Compound; Case; Functional; Remark; Segregation energy from a substitutional site in bulk TiSi2 (negative if bound) [eV]
substitutional Sb on Si sites at the (113) twin boundary of C54-TiSi₂; Si site, 1.6 Å from GB plane, Γ = 1/(0.72 nm²), axes a < b < c; r2SCAN; not checked against measurements; 0.22